First-principles data

TaHTeSe [#160] / r2SCAN+rVV10 / average atomic basin volume of tantalum from Bader analysis: 12.7 Å3 / average atomic basin volume of hydrogen from Bader analysis: 4.8 Å3 / average atomic basin volume of tellurium from Bader analysis: 30.6 Å3 / average atomic basin volume of selenium from Bader analysis: 27.0 Å3
CuIn₂SeS₃ [#1] / DFT-r2SCAN / average atomic basin volume of copper from Bader analysis: 13.9 Å3 / average atomic basin volume of indium from Bader analysis: 19.3 Å3 / average atomic basin volume of selenium from Bader analysis: 31.2 Å3 / average atomic basin volume of sulfur from Bader analysis: 28.6 Å3
SmFe₄Al₈ [#139] / DFT-r2SCAN / average atomic basin volume of samarium from Bader analysis: 17.7 Å3 / average atomic basin volume of iron from Bader analysis: 19.6 Å3 / average atomic basin volume of aluminum from Bader analysis: 12.0 Å3
FeIr₂ [#164] / DFT-r2SCAN / average atomic basin volume of iron from Bader analysis: 10.1 Å3 / average atomic basin volume of iridium from Bader analysis: 15.4 Å3
C₂₄H₄₈N₂O₂ [#2] / r2SCAN+rVV10 / average atomic basin volume of carbon from Bader analysis: 7.9 Å3 / average atomic basin volume of hydrogen from Bader analysis: 6.3 Å3 / average atomic basin volume of oxygen from Bader analysis: 15.1 Å3 / average atomic basin volume of nitrogen from Bader analysis: 11.0 Å3
TlGeI₃ [#62] / r2SCAN+rVV10 / average atomic basin volume of thallium from Bader analysis: 32.0 Å3 / average atomic basin volume of germanium from Bader analysis: 19.4 Å3 / average atomic basin volume of iodine from Bader analysis: 42.7 Å3
Ca₂Sn₃O₈ [#12] / DFT-r2SCAN / average atomic basin volume of calcium from Bader analysis: 12.8 Å3 / average atomic basin volume of tin from Bader analysis: 10.1 Å3 / average atomic basin volume of oxygen from Bader analysis: 15.5 Å3
NaAgC₅O₅·2H₂O [#57] / r2SCAN+rVV10 / average atomic basin volume of sodium from Bader analysis: 8.1 Å3 / average atomic basin volume of silver from Bader analysis: 19.4 Å3 / average atomic basin volume of hydrogen from Bader analysis: 1.9 Å3 / average atomic basin volume of carbon from Bader analysis: 6.7 Å3 / average atomic basin volume of oxygen from Bader analysis: 16.9 Å3
Co₂ZrGa [#194] / DFT-r2SCAN / average atomic basin volume of cobalt from Bader analysis: 14.9 Å3 / average atomic basin volume of zirconium from Bader analysis: 13.6 Å3 / average atomic basin volume of gallium from Bader analysis: 15.6 Å3
Ca₂Zn₂GeSi [#187] / DFT-r2SCAN / average atomic basin volume of calcium from Bader analysis: 14.3 Å3 / average atomic basin volume of zinc from Bader analysis: 19.6 Å3 / average atomic basin volume of germanium from Bader analysis: 30.3 Å3 / average atomic basin volume of silicon from Bader analysis: 29.7 Å3
Ho6Cu16Al7 [Fm-3m] / DFT-r2SCAN / average atomic basin volume of holmium from Bader analysis: 17.4 Å3 / average atomic basin volume of copper from Bader analysis: 17.2 Å3 / average atomic basin volume of aluminum from Bader analysis: 10.4 Å3
Li2LaAcF8 [I-4] / DFT-r2SCAN / average atomic basin volume of lithium from Bader analysis: 3.1 Å3 / average atomic basin volume of lanthanum from Bader analysis: 17.6 Å3 / average atomic basin volume of actinium from Bader analysis: 20.6 Å3 / average atomic basin volume of fluorine from Bader analysis: 15.7 Å3
Y₃Ir₂Au [#123] / DFT-r2SCAN / average atomic basin volume of yttrium from Bader analysis: 14.3 Å3 / average atomic basin volume of iridium from Bader analysis: 27.3 Å3 / average atomic basin volume of gold from Bader analysis: 28.4 Å3
CrTi₅(PO₄)₆ [#1] / r2SCAN+U / average atomic basin volume of chromium from Bader analysis: 7.6 Å3 / average atomic basin volume of titanium from Bader analysis: 8.7 Å3 / average atomic basin volume of phosphorus from Bader analysis: 2.8 Å3 / average atomic basin volume of oxygen from Bader analysis: 15.3 Å3
Mn₃SnO₆ [#7] / r2SCAN+U / average atomic basin volume of manganese from Bader analysis: 8.9 Å3 / average atomic basin volume of tin from Bader analysis: 9.8 Å3 / average atomic basin volume of oxygen from Bader analysis: 12.1 Å3
HfTiGe [#139] / DFT-r2SCAN / average atomic basin volume of hafnium from Bader analysis: 16.3 Å3 / average atomic basin volume of titanium from Bader analysis: 12.8 Å3 / average atomic basin volume of germanium from Bader analysis: 24.1 Å3